Simulation summary

SnICl (space group Pnma) / optB86b-vdW / theoretical density: 5.01 g/cm³ / formation energy ΔE$_{cp}$ relative to the most competing phases: -8 meV per atom
Cs$_{2}$SiAs$_{2}$ (space group Ibam) / r2SCAN+rVV10 / theoretical density: 4.22 g/cm³ / formation energy ΔE$_{cp}$ relative to the most competing phases: -111 meV per atom / E$_{coh}$ per atom: 3.12 eV/atom
TlBiS2 (space group R3m) / r2SCAN / theoretical density: 7.18 g/cm³ / formation energy ΔE$_{cp}$ relative to the most competing phases: 12 meV per atom / E$_{coh}$ per atom: 3.05 eV/atom
PuB6 (space group Pm-3m) / r2SCAN / theoretical density: 7.37 g/cm³ / formation energy ΔE$_{cp}$ relative to the most competing phases: -57 meV per atom / E$_{coh}$ per atom: 6.28 eV/atom / density of states at the Fermi level: 0.36 per eV per atom; vs measured: density = 7.31 g/cm³ (X-ray)
La-Ag-Pb compound LaAgPb (space group P6$_{3}$mc) / r2SCAN / theoretical density: 9.10 g/cm³ / formation energy ΔE$_{cp}$ relative to the most competing phases: -63 meV per atom / E$_{coh}$ per atom: 3.82 eV/atom / density of states at the Fermi level: 0.07 per eV per atom
Rb2AuAs (space group Cmcm) / r2SCAN+rVV10 / theoretical density: 5.78 g/cm³ / E$_{coh}$ per atom: 2.72 eV/atom
SrIrGe3 (space group I4mm) / PBEsol / theoretical density: 8.30 g/cm³ / density of states at the Fermi level: 0.33 per eV per atom
Sc2RuZn3 (space group R-3m) / r2SCAN / theoretical density: 6.63 g/cm³ / formation energy ΔE$_{cp}$ relative to the most competing phases: 6 meV per atom / E$_{coh}$ per atom: 3.59 eV/atom / density of states at the Fermi level: 0.56 per eV per atom
GaAlO3 (space group R-3) / r2SCAN / theoretical density: 5.30 g/cm³ / formation energy ΔE$_{cp}$ relative to the most competing phases: 13 meV per atom / E$_{coh}$ per atom: 5.68 eV/atom
TiV$_{4}$B$_{4}$P$_{3}$ (space group P3m1) / r2SCAN+rVV10 / theoretical density: 5.10 g/cm³ / formation energy ΔE$_{cp}$ relative to the most competing phases: 15 meV per atom / E$_{coh}$ per atom: 5.97 eV/atom / density of states at the Fermi level: 0.34 per eV per atom
BiRhO3 (space group Pnma) / r2SCAN / theoretical density: 9.82 g/cm³ / formation energy ΔE$_{cp}$ relative to the most competing phases: 25 meV per atom / E$_{coh}$ per atom: 4.32 eV/atom
SrGeN (space group P4/nmm) / r2SCAN / theoretical density: 5.19 g/cm³ / formation energy ΔE$_{cp}$ relative to the most competing phases: 56 meV per atom / E$_{coh}$ per atom: 4.17 eV/atom / density of states at the Fermi level: 0.20 per eV per atom
V$_{2}$SnC MAX phase / PBEsol / theoretical density: 7.34 g/cm³ / density of states at the Fermi level: 0.74 per eV per atom
Li-Sr-Mg-Pt compound Li$_{2}$SrMg$_{2}$Pt (space group P-3m1) / r2SCAN / theoretical density: 3.98 g/cm³ / formation energy ΔE$_{cp}$ relative to the most competing phases: 30 meV per atom / E$_{coh}$ per atom: 2.75 eV/atom / density of states at the Fermi level: 0.52 per eV per atom
KNaAl2Te4 (space group I422) / r2SCAN / theoretical density: 4.17 g/cm³ / formation energy ΔE$_{cp}$ relative to the most competing phases: 15 meV per atom / E$_{coh}$ per atom: 3.16 eV/atom
Zr$_{2}$SnN (zirconium tin nitride) (space group P6$_{3}$/mmc) / r2SCAN / theoretical density: 7.57 g/cm³ / formation energy ΔE$_{cp}$ relative to the most competing phases: 48 meV per atom / E$_{coh}$ per atom: 6.08 eV/atom / density of states at the Fermi level: 0.42 per eV per atom
Ti-Nb-In compound Ti$_{2}$NbIn (space group P4/mmm) / r2SCAN / theoretical density: 6.87 g/cm³ / density of states at the Fermi level: 0.925 per eV per atom
HfMoRe (space group Imma) / r2SCAN / theoretical density: 14.56 g/cm³ / formation energy ΔE$_{cp}$ relative to the most competing phases: 6 meV per atom / E$_{coh}$ per atom: 6.82 eV/atom / density of states at the Fermi level: 0.65 per eV per atom
IrSbS (space group Pmn2$_{1}$) / r2SCAN / theoretical density: 9.87 g/cm³ / formation energy ΔE$_{cp}$ relative to the most competing phases: 35 meV per atom / E$_{coh}$ per atom: 4.76 eV/atom; vs measured: IrSbS (pyrite type, P213): density = 10.45 g/cm³ (298 K, ordered, X-ray density)
cristobalite-like boron phosphate / r2SCAN / theoretical density: 2.79 g/cm³ / formation energy ΔE$_{cp}$ relative to the most competing phases: -185 meV per atom / E$_{coh}$ per atom: 5.97 eV/atom; vs measured: density = 2.76 g/cm³ (high-cristobalite type, flotation)
NaCa$_{3}$Be$_{2}$Si$_{2}$S$_{2}$ (space group R-3m) / r2SCAN / theoretical density: 2.25 g/cm³ / formation energy ΔE$_{cp}$ relative to the most competing phases: 126 meV per atom / E$_{coh}$ per atom: 4.03 eV/atom / density of states at the Fermi level: 0.36 per eV per atom
TiNiP (titanium nickel phosphide) (space group Pnma) / r2SCAN / theoretical density: 6.19 g/cm³ / E$_{coh}$ per atom: 5.37 eV/atom / density of states at the Fermi level: 0.625 per eV per atom
Ni$_{2}$PtSi (nickel platinum silicide) (space group I4/mcm) / r2SCAN / theoretical density: 11.83 g/cm³ / formation energy ΔE$_{cp}$ relative to the most competing phases: 19 meV per atom / E$_{coh}$ per atom: 5.40 eV/atom / density of states at the Fermi level: 0.27 per eV per atom
NiP$_{8}$ (nickel phosphide) (space group C2/m) / r2SCAN+rVV10 / theoretical density: 3.20 g/cm³ / formation energy ΔE$_{cp}$ relative to the most competing phases: 62 meV per atom / E$_{coh}$ per atom: 3.79 eV/atom